[TASK] CaPb₂Te₃ (space group Immm), [010] axis strained by +1%, remaining dimensions unchanged (remark: doubtful): CBM effective mass = 0.19 m₀
[DFT-r2SCAN] MgGeTeO6 (space group P312), on the lattice of CdGeTeO6: elastic stiffness c33 = 97.98 GPa, elastic stiffness c44 = 23.96 GPa, Poisson's ratio (Hill) = 0.250, polycrystalline longitudinal sound velocity = 5.403 km/s, polycrystalline transverse sound velocity = 3.120 km/s, Debye temperature (elastic) = 450.4 K
[DFT-PBEsol] Mn₂FeAs (space group F4̄3m), uniaxial [111] strain of +1%: lattice constant a = 5.646 Å, density ρ = 8.884 g/cm³, mean nearest-neighbour (NN) spacing = 2.437 Å, shortest As nearest-neighbour distance = 2.436 Å, longest As bond length in the first coordination shell = 2.472 Å, mean lateral strain ε_lat = -0.266 %
[DFT-r2SCAN] BeZn₄Se₅ (space group I4̄): theoretical lowest direct band-gap energy E_dir = 2.353 eV
[DFT-r2SCAN] Ru₃AgCu₂ (space group P3m1): density ρ = 10.87 g/cm³, mean nearest-neighbour (NN) spacing = 2.574 Å, lattice constant a = 2.681 Å, unit-cell parameter c = 13.21 Å, mean Ru-site bond distance (CN = 12) = 2.690 Å
[PET-OMat-S (machine-learned potential)] CoRh (space group P3̄m1): bulk modulus B_0 = 205 GPa
[HSEsol] KScSiSe₂S₂ (space group P2₁), fixed KYSiSe₂S₂ cell: theoretical lowest direct band-gap energy E_dir = 2.902 eV
[DFT-PBEsol] KInO₂ (space group R3̄m): formation energy per atom = -1.4 eV/atom